Computed values

Crystal & Space group & System & Theory & Remark & Result \\
\hline
clean β-Ga$_2$O$_3$(010) slab & - & F atom (in F5W; bonded to W, and to Ga of the surface; F-W 2.06 Å, F-surface Ga 1.90 Å) of reacted WF6 (split into F5W (on Ga and O) and F (on Ga)), coverage 0.73 per nm² & PBEsol ΔSCF on r2SCAN+rVV10 geometries & its lab check passed, but had no case like this; the surface is metastable, as it has a lower form; other products may be lower & F 1s binding energy (referenced to the vacuum level of the adsorbate-free surface, calibrated to one measured line) 691.29 eV \\
HfSiO$_4$ (hafnium silicate) & I4$_1$/amd & P$_{Si}$-H$_{i}$ complex, charge -2, atom: Si with 1 H at 1.55 Å, 4 O at 1.73 to 1.78 Å and 1 P at 2.30 Å, 1.5 Å from the defect & HSE06 ΔSCF on r2SCAN geometries & such values missed their lab check; the frozen core may make Si's shifts 10 to 20% too large & Si 2p BE shift vs. pristine crystal -1.54 eV \\
a 3-atom Mg cluster on bare InP(110) & - & lowest form found, unreacted with the surface & GGA-PBEsol & the same calculation in r2SCAN+rVV10 missed its lab check; may include a change of the surface itself; the flat form isn't level & per-atom energy with the bulk metal as zero 0.03 eV; per-atom atomisation energy of the adsorbed cluster into gas-phase atoms, leaving the clean slab 1.69 eV \\
wurtzite AlN & P63mc & Si on Al's site next to a vacancy of Al, charge 0, C1 symmetry, atom: the defect's Si, with 4 N as neighbours & r²SCAN & - & highest single-atom vibrational wavenumber with all other atoms frozen 629 cm^-1; Einstein wavenumber along the intermediate principal axis (all other atoms fixed) 525 cm^-1; Einstein wavenumber along the softest principal axis (all other atoms fixed) 515 cm^-1 \\